According to HSE06-D3//r²SCAN+rVV10, adsorbed TaF₅ on a bare α-Al₂O₃ (0001) surface (not dissociated, surface concentration 0.73E14 cm-2) (remark: not checked against measurements; counts from the monomer, though the vapour can be largely dimers) has an E_slab+ads − E_slab − E_ads,free of -4.44 eV.
At the rev-vdW-DF2//r²SCAN+rVV10 level, CoCp(CO)2 adsorbed on hydroxylated bixbyite Y2O3(111), with 3.1 bridging OH per nm² (not dissociated, surface concentration 0.52E14 cm-2) (remark: not checked against measurements; a bond of the surface opens) shows an E_slab+ads − E_slab − E_ads,free of -1.40 eV.
At the rev-vdW-DF2 level, AlH(N(CH3)2)2 adsorbed on Al-terminated θ-CuAl2(001) (remark: this method missed its lab check) shows a chemisorption or physisorption energy (negative if bound) of -2.67 eV and a ΔE_form (ref. Al(s), CH₄(g), NH₃(g), H₂(g)) of 0.99 eV.
According to RPBE-D3//r²SCAN+rVV10, HCHO adsorbed on hydroxylated α-cristobalite SiO₂(101) with 4.9 single Si–OH groups per nm² (not dissociated, surface concentration 0.61E14 cm-2) (remark: the same calculation in r2SCAN+rVV10 missed its lab check; at best metastable, as a reacted form is lower in r2SCAN+rVV10) has an E_slab+ads − E_slab − E_ads,free of -0.44 eV.
According to r²SCAN+rVV10, SiMe3Cl adsorbed on bare monoclinic HfO2(-111) (not dissociated, surface concentration 0.76E14 cm-2) (remark: not checked against measurements; at best metastable, as a reacted form is lower in r2SCAN+rVV10) has an E_slab+ads − E_slab − E_ads,free of -0.87 eV.
At the ωB97M-V//r²SCAN+rVV10 level, SiH2(NEt2)2 adsorbed on hydroxylated anatase TiO2(001), with 4.7 terminal OH per nm² (not dissociated, surface concentration 0.39E14 cm-2) (remark: not checked against measurements; the real surface's reconstruction is left out; at best metastable, as a reacted form is lower in r2SCAN+rVV10) shows an E_slab+ads − E_slab − E_ads,free of -0.92 eV.
At the HSE06-D3//r²SCAN+rVV10 level, HBr adsorbed on a free monolayer of MoS2, with one top S in 16 missing (coverage 0.72 per nm², intact) (remark: not checked against measurements) shows an E_slab+ads − E_slab − E_ads,free of -0.40 eV.
According to rev-vdW-DF2, Al(CH₃)₂F adsorbed on the W (110) facet (remark: this method missed its lab check; a bond is so stretched that an adsorbate may be little more than its pieces; some starts fell apart, so it may be short-lived) has a chemisorption or physisorption energy (negative if bound) of -1.97 eV and a ΔE_form (ref. Al(s), CH₄(g), HF(g), H₂(g)) of -2.07 eV.
According to ωB97M-V//r²SCAN+rVV10, GeH₄ adsorbed on amorphous Si₃N₄ with 4.3 NH₂ and 4.3 NH per nm² (not dissociated, surface concentration 0.86E14 cm-2) (remark: not checked against measurements; one small patch, and a learned potential made the glass; the surface is metastable, as it has a lower form) has an E_slab+ads − E_slab − E_ads,free of -0.39 eV.
At the rev-vdW-DF2 level, N₂H₄ on Rh(111) with 2.0 preadsorbed CH₂CHCH₂ per nm² (slab cell with a surface area of 1.01 nm²) (remark: this method missed its lab check on clean surfaces) shows a chemisorption or physisorption energy (negative if bound) of -1.19 eV and a weakening of adsorption relative to the clean surface (positive if weaker) of 0.37 eV.
At the rev-vdW-DF2 level, CH₄ adsorbed on the Ru (0001) facet (remark: this method missed its lab check) shows a chemisorption or physisorption energy (negative if bound) of -0.13 eV.
At the RPA@PBEsol//r²SCAN+rVV10 level, HfCl₄ on the (0001) surface of θ-TaN with a full NH layer in the positions of the next N (not dissociated, surface concentration 1.12E14 cm-2) (remark: not checked against measurements; an idealized termination) shows an E_slab+ads − E_slab − E_ads,free of -1.25 eV.
At the rev-vdW-DF2//r²SCAN+rVV10 level, BH3 adsorbed on Si(100)-(2×1), with one H on each dimer atom (coverage 0.85 per nm², intact) (remark: not checked against measurements; counts from the monomer, though the vapour can be largely dimers) shows an E_slab+ads − E_slab − E_ads,free of -0.82 eV.
According to RPBE-D3//r²SCAN+rVV10, GaN(101̄0) with one NH₂ on each top Ga and one H on each top N, with adsorbed HCl (not dissociated, surface concentration 1.01E14 cm-2) (remark: not checked against measurements; at best metastable, as a reacted form is lower in r2SCAN+rVV10) has an E_slab+ads − E_slab − E_ads,free of -0.19 eV.
According to rev-vdW-DF2, SiCl₃CH₃ adsorbed on the Mo (110) facet (remark: this method missed its lab check) has a chemisorption or physisorption energy (negative if bound) of -0.69 eV and an E_form using CH₄, SiH₄, HCl and H₂ gases as references of -3.07 eV.
According to RPBE-D3//r²SCAN+rVV10, adsorbed SF₆ on bare amorphous InGaZnO₄ (not dissociated, surface concentration 0.86E14 cm-2) (remark: not checked against measurements; one small patch, and a learned potential made the glass) has an E_slab+ads − E_slab − E_ads,free of -0.27 eV.